DFT results

formula, theory, remark, segregation energy from the same defect in bulk TaN (negative if bound) [eV]
Ta-vacancy diffusion along the (10-13) twin boundary in WC-type TaN, PBEsol, not checked against measurements, -1.32